Simulation summary

RPBE predicts that atomic oxygen on Co(0001) precovered with a monolayer of H at fcc hollow sites (coverage 1.19 per nm², reacted: OH (with H from the surface, on Co)) (remark: not checked against measurements; other products may be lower) has an E_ads for reactive adsorption from the gas phase (negative if exothermic) of -4.42 eV.
HSE06 on r²SCAN geometries gives an In atom (neighbours O at 2.06, 2.18, 2.20, 2.27 and 2.29 Å; nearest metal Zn at 2.92 Å; 2.08 Å from the defect) at an O vacancy (charge +1; the missing O was bonded to 2 In and 1 Ga; nearest metals In at 2.0 Å, Ga at 2.0 Å, In at 2.1 Å, Ga at 3.3 Å and Zn at 3.5 Å) in a-InGaZnO4 obtained at a quenching rate of 3 K ps⁻¹ (remark: not checked against measurements; a learned potential made the glass; it may ionize in a larger cell; this method's Ga and In couplings were 30 to 70% too small in two measured radicals; the isotropic part lacks core polarization; this form is never the stable one in HSE06) a Fermi contact term for ¹¹⁵In of 898 MHz, a smallest-magnitude principal value of the ¹¹⁵In hyperfine tensor of 864 MHz, an intermediate-magnitude principal value of the ¹¹⁵In hyperfine tensor of 867 MHz and a largest-magnitude eigenvalue of the In-115 hyperfine matrix of 963 MHz.